compound, symmetry, case, functional, remark, result
triclinic C₄H₆N₄O₃S₂, P-1, at p = 6 GPa, r²SCAN+D3(BJ), -, largest O–ligand distance in the first coordination shell 1.433 angstrom; (V − V0)/V0 -17.79 %
orthorhombic Li₂O₃Si, Cmc2₁, under uniaxial strain of +3.6% in the [010] direction, DFT-PBEsol, -, largest O–ligand distance in the first coordination shell 1.696 angstrom; mean transverse normal strain -0.834 %
monoclinic O₈RhSSe, Cm, at p = 2 GPa, rev-vdW-DF2, -, largest O–ligand distance in the first coordination shell 1.985 angstrom; (V − V0)/V0 -8.477 %
monoclinic CoN₂O₈Sr₂, C2/m, at p = 4 GPa, DFT-r2SCAN, "doubtful: the cells may be in different spin or electronic states, so their differences needn't come from the stated change", largest O–ligand distance in the first coordination shell 1.435 angstrom; (V − V0)/V0 -5.752 %
C11H6ClO3P, P-1, at 1.5 GPa, r²SCAN+D3(BJ), -, largest O–ligand distance in the first coordination shell 1.403 angstrom; (V − V0)/V0 -8.890 %
monoclinic O, C2/m, at p = 1.5 GPa, r²SCAN+D3(BJ), -, largest O–ligand distance in the first coordination shell 1.221 angstrom; (V − V0)/V0 -6.927 %
monoclinic C₆H₅ClN₂O₂, Pc, at p = 0.5 GPa, rVV10, -, largest O–ligand distance in the first coordination shell 1.275 angstrom; (V − V0)/V0 -3.198 %
C7H9NO2S, P1, at 1 GPa, HSE06+D3, -, largest O–ligand distance in the first coordination shell 1.431 angstrom; (V − V0)/V0 -6.409 %
orthorhombic Fe₂O₅Sr₂, Pbcm, under uniaxial strain of -0.8% in the [010] direction, DFT-r2SCAN, -, largest O–ligand distance in the first coordination shell 1.949 angstrom; mean transverse normal strain 0.251 %
monoclinic KOTl, C2/m, under uniaxial strain of -0.8% in the [100] direction, DFT-HSE06, -, largest O–ligand distance in the first coordination shell 2.761 angstrom
O₂Ti(B), C2/m, under uniaxial strain of -1% in the [100] direction, DFT-r2SCAN, -, largest O–ligand distance in the first coordination shell 2.130 angstrom; mean transverse normal strain 0.318 %
Os3O6Br5Cl, Fmm2, +1% uniaxial strain along [100], r²SCAN+D3(BJ), -, largest O–ligand distance in the first coordination shell 1.858 angstrom; mean transverse normal strain -0.392 %
orthorhombic Gd₃O₇Ru, Cmcm, -0.75% (010) biaxial strain, DFT-PBEsol, -, largest O–ligand distance in the first coordination shell 2.305 angstrom; perpendicular strain ε⊥ along the (010) normal 0.714 %
RuOCl2, Immm, at 4 GPa, r²SCAN+D3(BJ), -, largest O–ligand distance in the first coordination shell 1.813 angstrom; (V − V0)/V0 -8.894 %
C6H6N2O2Te, P-1, +2% biaxial strain in the (001) plane, r²SCAN+D3(BJ), -, largest O–ligand distance in the first coordination shell 1.249 angstrom
orthorhombic Cl₂O₂S, Fdd2, at p = 1 GPa, HSE06+D3, -, largest O–ligand distance in the first coordination shell 1.408 angstrom; (V − V0)/V0 -9.023 %